Simulation summary

Q: What does rev-vdW-DF2 give for AlH3 adsorbed on Al-terminated D023-ZrAl3(110) (remark: this method missed its lab check on binding energies)?
A: The ΔG$_{ads}$ (harmonic approximation, 200 °C, 10 Pa) is -0.95 eV, the ΔG$_{ads}$ (harmonic approximation, 300 °C, 10 Pa) is -0.70 eV and the ΔG$_{ads}$ (harmonic approximation, 400 °C, 10 Pa) is -0.46 eV.

Task: estimate the optB88-vdW//rev-vdW-DF2 result for BH2OC(CF3)(CHC(CF3)(O)) adsorbed on Ir(100) (remark: the same calculation in rev-vdW-DF2 missed its lab check on binding energies; a lower, chelated state may have been missed; some starts fell apart, so it may be short-lived).
Answer: ΔG$_{ads}$ (harmonic approximation, 200 °C, 10 Pa) -0.39 eV, ΔG$_{ads}$ (harmonic approximation, 300 °C, 10 Pa) -0.08 eV and ΔG$_{ads}$ (harmonic approximation, 400 °C, 10 Pa) 0.22 eV

Task: estimate the optB88-vdW//rev-vdW-DF2 result for AlH2I adsorbed on Al-terminated Ni2Al3(10-11) (remark: the same calculation in rev-vdW-DF2 missed its lab check on binding energies).
Answer: ΔG$_{ads}$ (harmonic approximation, 200 °C, 10 Pa) -1.26 eV, ΔG$_{ads}$ (harmonic approximation, 300 °C, 10 Pa) -1.00 eV and ΔG$_{ads}$ (harmonic approximation, 400 °C, 10 Pa) -0.74 eV

Task: estimate the rev-vdW-DF2 result for [CH3][N]1[SiH]2[N]([CH3])[C]12[CH3] adsorbed on Ni(111) (remark: this method missed its lab check on binding energies; some starts fell apart, so it may be short-lived).
Answer: ΔG$_{ads}$ (harmonic approximation, 200 °C, 10 Pa) -2.23 eV, ΔG$_{ads}$ (harmonic approximation, 300 °C, 10 Pa) -1.96 eV and ΔG$_{ads}$ (harmonic approximation, 400 °C, 10 Pa) -1.68 eV

Q: What does rev-vdW-DF2 give for Ir(C2H4)2Cp adsorbed on Si-terminated IrSi(011) (axes b < a < c) (remark: this method missed its lab check on binding energies)?
A: The ΔG$_{ads}$ (harmonic approximation, 200 °C, 10 Pa) is -0.23 eV, the ΔG$_{ads}$ (harmonic approximation, 300 °C, 10 Pa) is 0.10 eV and the ΔG$_{ads}$ (harmonic approximation, 400 °C, 10 Pa) is 0.42 eV.

Q: What does optB88-vdW//rev-vdW-DF2 give for Rh(100) slab with adsorbed atomic Cl (remark: the same calculation in rev-vdW-DF2 missed its lab check on binding energies)?
A: The ΔG$_{ads}$ (harmonic approximation, 200 °C, 10 Pa) is -2.75 eV, the ΔG$_{ads}$ (harmonic approximation, 300 °C, 10 Pa) is -2.55 eV and the ΔG$_{ads}$ (harmonic approximation, 400 °C, 10 Pa) is -2.34 eV.

Q: What does optB88-vdW//rev-vdW-DF2 give for cyclo[CH$_{2}$CH$_{2}$CH$_{2}$CHCH] adsorbed on an Al/Cu-terminated η2-CuAl(001) slab (axes b < c < a) (remark: the same calculation in rev-vdW-DF2 missed its lab check on binding energies)?
A: The ΔG$_{ads}$ (harmonic approximation, 200 °C, 10 Pa) is -0.10 eV, the ΔG$_{ads}$ (harmonic approximation, 300 °C, 10 Pa) is 0.17 eV and the ΔG$_{ads}$ (harmonic approximation, 400 °C, 10 Pa) is 0.44 eV.

Q: What does r²SCAN+rVV10//rev-vdW-DF2 give for C$_{2}$H$_{6}$ adsorbed on RuAl(110) exposing both Al and Ru atoms (remark: the same calculation in rev-vdW-DF2 missed its lab check on binding energies; the slab's lower magnetic state isn't used)?
A: The ΔG$_{ads}$ (harmonic approximation, 200 °C, 10 Pa) is 0.56 eV, the ΔG$_{ads}$ (harmonic approximation, 300 °C, 10 Pa) is 0.77 eV and the ΔG$_{ads}$ (harmonic approximation, 400 °C, 10 Pa) is 0.97 eV.

Task: estimate the rev-vdW-DF2 result for c-[CH$_{2}$CH$_{2}$CH$_{2}$CH$_{2}$CH$_{2}$] adsorbed on NiAl(100) with Al termination (remark: this method missed its lab check on binding energies).
Answer: ΔG$_{ads}$ (harmonic approximation, 200 °C, 10 Pa) 0.71 eV, ΔG$_{ads}$ (harmonic approximation, 300 °C, 10 Pa) 0.94 eV and ΔG$_{ads}$ (harmonic approximation, 400 °C, 10 Pa) 1.16 eV

Q: What does optB88-vdW//rev-vdW-DF2 give for CH$_{3}$NH$_{2}$ adsorbed on Ti$_{5}$Si$_{3}$(0001) exposing both Si and Ti atoms (remark: the same calculation in rev-vdW-DF2 missed its lab check on binding energies; the program warned about an electronic state)?
A: The ΔG$_{ads}$ (harmonic approximation, 200 °C, 10 Pa) is -0.19 eV, the ΔG$_{ads}$ (harmonic approximation, 300 °C, 10 Pa) is 0.05 eV and the ΔG$_{ads}$ (harmonic approximation, 400 °C, 10 Pa) is 0.29 eV.

Q: What does rev-vdW-DF2 give for MoOI$_{2}$ on a tetragonal MoSi$_{2}$(110) surface terminated by both Mo and Si atoms (remark: this method missed its lab check on binding energies)?
A: The ΔG$_{ads}$ (harmonic approximation, 200 °C, 10 Pa) is -3.70 eV, the ΔG$_{ads}$ (harmonic approximation, 300 °C, 10 Pa) is -3.38 eV and the ΔG$_{ads}$ (harmonic approximation, 400 °C, 10 Pa) is -3.07 eV.

Task: estimate the r²SCAN+rVV10//rev-vdW-DF2 result for Al(C2H5)2Cp adsorbed on Al/Cu-terminated θ-CuAl2(101) (remark: the same calculation in rev-vdW-DF2 missed its lab check on binding energies).
Answer: ΔG$_{ads}$ (harmonic approximation, 200 °C, 10 Pa) -0.20 eV, ΔG$_{ads}$ (harmonic approximation, 300 °C, 10 Pa) 0.08 eV and ΔG$_{ads}$ (harmonic approximation, 400 °C, 10 Pa) 0.36 eV

Task: estimate the rev-vdW-DF2 result for CoI$_{2}$ adsorbed on CoSi$_{2}$(110) exposing both Co and Si atoms (remark: this method missed its lab check on binding energies).
Answer: ΔG$_{ads}$ (harmonic approximation, 200 °C, 10 Pa) -2.66 eV, ΔG$_{ads}$ (harmonic approximation, 300 °C, 10 Pa) -2.38 eV and ΔG$_{ads}$ (harmonic approximation, 400 °C, 10 Pa) -2.11 eV

Q: What does rev-vdW-DF2 give for CH$_{3}$NH$_{2}$_ads on platinum (111) (remark: this method missed its lab check on binding energies)?
A: The ΔG$_{ads}$ (harmonic approximation, 200 °C, 10 Pa) is -0.16 eV, the ΔG$_{ads}$ (harmonic approximation, 300 °C, 10 Pa) is 0.09 eV and the ΔG$_{ads}$ (harmonic approximation, 400 °C, 10 Pa) is 0.33 eV.

Task: estimate the rev-vdW-DF2 result for c-CH(SiH$_{3}$)CHCHCHCH adsorbed on HfSi(210) with Si termination (cell axes b < c < a) (remark: this method missed its lab check on binding energies).
Answer: ΔG$_{ads}$ (harmonic approximation, 200 °C, 10 Pa) -0.53 eV, ΔG$_{ads}$ (harmonic approximation, 300 °C, 10 Pa) -0.24 eV and ΔG$_{ads}$ (harmonic approximation, 400 °C, 10 Pa) 0.05 eV

Task: estimate the RPBE//rev-vdW-DF2 result for CH$_{3}$CH(CH$_{3}$)NCHCHNC(CH$_{2}$)CH$_{3}$* on NiSi(010) (Ni/Si termination, cell with b < a < c) (remark: the same calculation in rev-vdW-DF2 missed its lab check on binding energies; may include a sideways shift of the top layer, which this method favours).
Answer: ΔG$_{ads}$ (harmonic approximation, 200 °C, 10 Pa) -0.38 eV, ΔG$_{ads}$ (harmonic approximation, 300 °C, 10 Pa) -0.03 eV and ΔG$_{ads}$ (harmonic approximation, 400 °C, 10 Pa) 0.31 eV

Task: estimate the rev-vdW-DF2 result for CH3NH2 adsorbed on Si-terminated Mo5Si3(110) (remark: this method missed its lab check on binding energies).
Answer: ΔG$_{ads}$ (harmonic approximation, 200 °C, 10 Pa) 0.18 eV, ΔG$_{ads}$ (harmonic approximation, 300 °C, 10 Pa) 0.42 eV and ΔG$_{ads}$ (harmonic approximation, 400 °C, 10 Pa) 0.67 eV

Q: What does r²SCAN+rVV10//rev-vdW-DF2 give for CH3CHCH2 adsorbed on Sc/Si-terminated ScSi(010) (axes c < a < b) (remark: the same calculation in rev-vdW-DF2 missed its lab check on binding energies)?
A: The ΔG$_{ads}$ (harmonic approximation, 200 °C, 10 Pa) is 0.33 eV, the ΔG$_{ads}$ (harmonic approximation, 300 °C, 10 Pa) is 0.59 eV and the ΔG$_{ads}$ (harmonic approximation, 400 °C, 10 Pa) is 0.85 eV.

Q: What does r²SCAN+rVV10//rev-vdW-DF2 give for Al(C$_{2}$H$_{5}$)$_{2}$Cl adsorbed on RhAl(110) exposing both Al and Rh atoms (remark: the same calculation in rev-vdW-DF2 missed its lab check on binding energies)?
A: The ΔG$_{ads}$ (harmonic approximation, 400 °C, 10 Pa) is -0.05 eV.